Simulation summary

When an ordered monolayer of C6H6O (R-OH → RO* + H*, R = phenyl, H* on a surface anion) on uncoated GaN(10-10) substrate (surface density 3.04 molecules per nm², 1 in each cell) is calculated with rev-vdW-DF2 (remark: this kind of calculation missed its lab check; such tilts were far too large), the tail-group tilt (from surface normal) is 61 degrees.
We ran LAK on r²SCAN geometries on an O atom (bonded to 4 Ga; 3.79 Å from the defect) at interstitial H (charge -1; as H on metal; nearest metals Ga at 1.7 Å, Ga at 1.9 Å, Ga at 2.8 Å, Ga at 3.2 Å and Ga at 3.3 Å) in amorphous Ga2O3 (remark: such values missed their lab check; a learned potential made the glass; usually not the lowest form at this charge) and found that its C_Q(¹⁷O) is -2.17 MHz.
We ran PBEsol on randomly distributed substitutional Ar on Al sites in Al [Fm-3m] (concentration of 2.9 per 100 host sites) (remark: many defects may have changed form on relaxing) and found that its root-mean-square displacement of atoms from their ideal lattice positions is 0.14 Å and its maximum principal strain relative to the perfect crystal at equal volume, in any cell, ±2 percentage points is 1.2 %.
When the reaction Ru(cod)(CO)3* → Ru(cyclo[CCH2CH2CHCHCH2CH2CH])(CO)3* + H* on Ru(0001) precovered with 1.3 cod per nm² (1.59 nm² cell, cod: 1,5-cyclooctadiene) is calculated with harmonic transition-state theory on RPBE//rev-vdW-DF2 (remark: an adsorbed state may be short-lived; only an estimate, as no saddle converged; may be too fast, as any rise to the separated fragments isn't counted), the log10 of the forward rate coefficient in s⁻¹ at 200 °C is 5.3, the log10 of the forward rate coefficient in s⁻¹ at 300 °C is 6.6 and the log10 of the forward rate coefficient in s⁻¹ at 400 °C is 7.6.
We ran PBEsol ΔSCF on r²SCAN+rVV10 geometries on a Cl atom (no bond to the surface; accepting 3 H bonds from O) of reacted HCl (split into Cl (with no bond to the surface) and H (on O)) on AlN(0001), with OH on three in four of the top Al atoms and H2O on the rest (coverage 1.00 per nm²) (remark: not checked against measurements; the slab has an unscreened polarization field; the surface is metastable, as it has a lower form; other products may be lower) and found that its Cl 2p3/2 XPS chemical shift referenced to the Cl atom bonded to H in the free HCl molecule is -4.68 eV.
We ran ωB97X-D3(BJ) on the gas-phase oxidative addition Rh(acac) + Cl2 → Rh(acac)Cl2 (acac: acetylacetonate) and found that its product Cl-Cl distance (bond broken in the reaction) is 3.25 Å, its product-state Cl–Cl bond order from Mayer analysis (bond broken in the reaction) is 0.03, its product Rh-Cl bond length (bond formed by the reaction) is 2.21 Å, its Rh–Cl Mayer bond order in the product (new bond) is 1.08 and its Hirshfeld charge on Rh in the product is 0.51 e.
When Ga on In's site next to Zn on In's site in bixbyite In2O3 [Ia-3] (charge 0, spin 1/2, on the In site with 6 O at a mean 2.18 Å and the In site with 6 O at a mean 2.19 Å, about C1 symmetry, nucleus: In with 6 O at 2.13 to 2.27 Å, 4.83 Å from the atom with the most spin) is calculated with HSE06 (remark: a lower, rearranged state exists; the isotropic part lacks core polarization), the indium-115 isotropic HFC constant is -27.4 MHz and the anisotropic ¹¹⁵In hyperfine interaction constant b (A∥ = a + 2b) is 1.15 MHz.
When an O atom (in CH3O3Zn; bonded to C, O and Zn) of the adsorbed product of the step O-ZnMe* + O3 → O-Zn(OOOMe)* (earlier: ZnMe2 binds at O-H and loses Me as CH4) on (101) face of alpha-cristobalite SiO<sub>2</sub> carrying 4.9 hydroxyls per square nanometre as single silanols (θ = 0.61 nm⁻²) is calculated with r²SCAN+rVV10 (remark: the product may have lower forms), the d_O-C is 1.43 Å, the d_O-O is 1.46 Å, the d_O-Zn is 2.24 Å and the vertical offset Δz from the highest non-H atom of the pre-adsorption surface is 2.7 Å.
When the reaction SiHCl2* → SiHCl* + Cl* (decomposition of an adsorbed fragment; the group's Cl moves to a surface Si atom that is three or more bonds from its site, and its Si atom bonds to a surface Si atom that is two bonds from its site) at the two atoms of one dimer (Si-SiHCl2 and Si-H) on Si(001) 2×1 surface without co-adsorbates (A = 2.36 nm² per surface cell) is calculated with HSE06-D3(BJ)//r²SCAN+rVV10 (remark: r2SCAN+rVV10 missed its lab check on barriers; a state with two lone dangling bonds may have a lower, spin-polarized form; the reference surface relaxed to a lower form), the E<sub>a</sub> is 0.62 eV and the ΔE‡_rev is 1.10 eV.
When Cr<sub>Sn</sub> in rutile SnO<sub>2</sub> (μ<sub>tot</sub>(q = +1) = 1 μB, μ<sub>tot</sub>(q = 0) = 2 μB) is calculated with r2SCAN (remark: the spin is unsure; the carrier changes its orbital on the way; such barriers missed their lab check, and real ones can be far lower), the E<sub>b</sub>,n (classical, CC diagram, q = +1 before capture) is 0.30 eV, the Marcus-theory energy barrier to electron capture, initial charge +1 is 0.36 eV, the classical barrier to hole trapping by the defect in charge state 0, from configuration-coordinate curves is 0.07 eV and the Marcus hole-capture barrier, q = 0 is 0.07 eV.
We ran r2SCAN on the hafnium carbide HfC [Fm-3m] (tensile axis ∥ [100], all other σ<sub>ij</sub> = 0) (remark: past the first instability in r2SCAN) and found that its stiffness of the softest long-wavelength acoustic mode at a tensile strain of 10% is 95.9 GPa and its stiffness of the softest long-wavelength acoustic mode at a tensile strain of 15% is 44.2 GPa.
We ran r2SCAN on Sn-substituted anatase TiO<sub>2</sub> (I41/amd) ([Sn] = 4.6×10²⁰ cm⁻³, 1.56% of Ti sites) (neutral dopants in a periodic supercell, undoped r2SCAN lattice parameters, without SOC) (remark: not checked against measurements) and found that its doped-to-undoped conduction band velocity ratio at the filling level for one electron per dopant, corrected for supercell band folding is 0.99, its spectral weight retained by the unfolded CB at the energy that one electron per dopant would fill it to is 97 %, its Sn contribution to the conduction band at the energy reached by filling it with one electron per dopant is 0.0 % and its replaced-atom character of the undoped conduction band at the energy corresponding to a filling of one electron per dopant is 1.5 %.
When the reaction AlCl3* → AlCl2* + Cl* on Al/Ir-terminated IrAl(110) precovered with 15.6 Ir per nm² (1.02 nm² cell) is calculated with r²SCAN+rVV10//rev-vdW-DF2 (remark: the same calculation in rev-vdW-DF2 missed its lab check on clean surfaces' barriers; the clean surface's value is doubtful), the E<sub>TS</sub>(covered) − E<sub>TS</sub>(clean), both relative to the gas phase is -0.14 eV.
We ran HSE06 on an O vacancy with added N near the interface of amorphous Al2O3 on amorphous InGaZnO4 (6.6 Å into the amorphous InGaZnO4 from interface 2) (remark: one site in one model; the defect moves or rebonds away from this site; this method missed its lab check) and found that its Fermi contact coupling of 14N at the atom carrying the most spin, charge state +4 is 36.9 MHz.
We ran r²SCAN ΔSCF on r²SCAN+rVV10 geometries on an S atom (bonded to 2 H, and to 2 Co of the surface) of intact adsorbed H2S on bare Co(0001) (coverage 1.19 per nm²) (remark: at best metastable, as a reacted form is lower) and found that its S 2p3/2 core-level binding energy (CLBE, Fermi-level reference, aligned to one measured peak) is 164.02 eV.
We ran LAK ΔSCF on r²SCAN geometries on a Ga atom (with a share of the trapped electrons; neighbours O at 1.89, 1.92 and 2.00 Å; nearest metal Zn at 2.60 Å; 1.37 Å from the defect) at an O vacancy holding one H (charge -1; as H on metal; the missing O was bonded to 2 Ga and 1 Zn; nearest metals Ga at 1.4 Å, Zn at 1.9 Å, Ga at 2.3 Å, Ga at 3.0 Å and Zn at 3.4 Å) in amorphous InGaZnO4 (remark: not checked against measurements; a learned potential made the glass; it may ionize in a larger cell; metals trap two of the electrons, and in HSE06 such forms are almost never as stable as charge +1; without the cell's charged background, about 0.2 eV higher per unit of positive charge) and found that its Ga 2p BE shift vs. mean Ga BE of the defect-free film is -1.01 eV.
When the N<sub>O</sub>–V<sub>O</sub> complex in cubic Y<sub>2</sub>O<sub>3</sub> (charge +2, spin 1/2, about C1 symmetry, nucleus: O with 4 Y at 2.16 to 2.35 Å, 3.13 Å from the atom with the most spin) is calculated with DD-PBE0 on HSE06 geometries, the isotropic hyperfine interaction with the oxygen-17 nucleus is -1.50 MHz, the uniaxial hyperfine constant b of the oxygen-17 nucleus (A∥ = a + 2b) is -1.73 MHz, the C<sub>Q</sub>(¹⁷O) is -1.04 MHz and the net unpaired spin inside the atomic Voronoi polyhedron is 0.012 electrons.
We ran HISS on the W<sub>Hf</sub>–H<sub>i</sub> complex in ordered Hf<sub>0.5</sub>Zr<sub>0.5</sub>O<sub>2</sub> [Pc] (spin-polarized, total moment 2 μB at charge state +1 and 1 μB at charge state 0, not the lowest-energy structure but a metastable one at charge state +1) (remark: a lower electronic state was found; one vibration describes it poorly; the host also self-traps holes; such barriers missed their lab check, and real ones can be far lower) and found that its classical barrier to hole trapping by the defect in charge state 0, from configuration-coordinate curves is 0.27 eV and its Marcus hole-capture barrier, q = 0 is 0.22 eV.
When the reaction S(g) → S(surface) on S-adsorbed Cu(100) (θ = 1.0 S/nm², initially adsorbate-free surface) (surface area of 1.01 nm² per cell) is calculated with RPBE//r²SCAN+rVV10 (remark: r2SCAN+rVV10 missed its lab check), the integral reaction energy at this coverage, averaged from zero coverage is -4.32 eV.
When the ferromagnetic Ni(111) surface with one top-plane Ni atom replaced by Mg is calculated with rev-vdW-DF2, the h_Mg above the clean-surface top atomic plane is 0.65 Å, the off-site displacement of Mg is 0.65 Å, the distance between Mg and the closest Ni atom is 2.59 Å, the Bader charge on Mg is 1.40 e, the Δm of the slab is -1.6 Bohr magnetons and the maximum relaxation distance of any host atom is 0.04 Å.
We ran r²SCAN+rVV10 on Ru(EtCp)2 adsorbed on bare GaAs(110) (non-dissociative adsorption, θ = 0.74 nm⁻²) and found that its sum of the net atomic Bader charges over the adsorbate is -0.01 e and its vacuum energy level shift on adsorption is -0.61 eV.
When dissociative electron ionisation of isolated SnCl<sub>4</sub>(PH<sub>3</sub>) (products: SnCl<sub>4</sub>, PH<sub>3</sub>⁺, 2 e⁻) is calculated with CCSD(T)//ωB97X-D3(BJ) (remark: not checked against measurements), the thermodynamic threshold energy at 0 K is 9.85 eV.
We ran HSE06 on Hg<sub>Si</sub> in beta-Si<sub>3</sub>N<sub>4</sub> (charge +1, spin 3/2, about C1 symmetry, nucleus: Hg with 4 N at 2.04 to 2.15 Å, part of the defect, 2.13 Å from the atom with the most spin) (remark: the ground state is unsure; the isotropic part lacks core polarization) and found that its ¹⁹⁹Hg principal hyperfine constant A<sub>1</sub> (smallest in magnitude) is -444 MHz, its Hg-199 hyperfine principal value with the intermediate modulus is -485 MHz and its ¹⁹⁹Hg hyperfine tensor eigenvalue of largest absolute value is -513 MHz.
We ran LDA on rutile TiO<sub>2</sub> with 2 Sc_Ti and 1 V_O per 24-f.u. cell (energetically most favorable arrangement found, no external stress, P1 space group, axes of the rutile parent cell with a ≤ b, single-domain fixed-cell response at 0 K) (remark: the same calculation in r2SCAN+rVV10 missed its lab check; the cell is polar, so this may be a frozen ferroelectric's response; undoped rutile TiO2 comes out much too soft) and found that its minimum principal static relative permittivity is 104, its intermediate principal static dielectric constant is 202 and its ε<sub>static</sub> (largest eigenvalue) is 307.